Calculated properties

With ωB97M-V//ωB97X-D3(BJ), we obtain for the reaction CF3CF2CHF2(g) + e⁻ → CF3CF2CHF⁺(g) + F⁻(g) + e⁻ (parent molecule: 1,1,1,2,2,3,3-heptafluoropropane) (remark: not checked against measurements) a thermochemical threshold Eth(0 K) of 11.13 eV.
With PBE0-D3(BJ)//ωB97X-D3(BJ), we obtain for the electron-impact fragmentation of AlBr3(CO) gas into the anion AlBr3⁻ and the cation CO⁺ (remark: not checked against measurements) a thermochemical threshold Eth(0 K) of 12.89 eV.